Calculated properties

zinc-blende GaP in F-43m by DFT-LDA -> calculated largest gap near E_F 1.458 eV, calculated occupied-unoccupied gap 1.458 eV [measured: band gap = 2.25 eV (zincblende, indirect)]
TiFePt2 in P4/mmm, tetragonal, nickel-on-iron substitution, site fraction 1/8 by PBEsol+DMFT -> largest screened d-shell local moment in the paramagnetic phase 1.842 μB, largest instantaneous d-electron local moment 2.364 μB
SrIrBN in P4/nmm, tetragonal by mBEEF -> electronic DOS in a window of about ±0.4 eV centered on the Fermi energy 0.411 states/eV per atom
MgPt2Si2(010) in C2/m, monoclinic, d_slab = 10.3 Å by r²SCAN+SOC -> vacuum work function 4.4 eV
PuCl3(0001) in P6_3/m, hexagonal, d_slab = 4.2 Å by r²SCAN (remark: doubtful) -> electronic DOS in a window of about ±0.2 eV centered on the Fermi energy 1.260 states/eV per atom, DOS spin polarization near E_F 100 %
Hf4NiAl in P4/mcc, tetragonal by PET-OMat-S (machine-learned potential) -> K_0 112 GPa
BaAl2Te4(100) in P4/nbm, tetragonal, d_slab = 8.4 Å by r²SCAN+D3(BJ) -> E_vac − E_CBM 3.3 eV
LiSr2AgO4 in P4/mmm, tetragonal, neutral interstitial oxygen, pure-element reservoirs, 32-atom supercell by GGA-PBEsol -> formation energy E_f 0.7 eV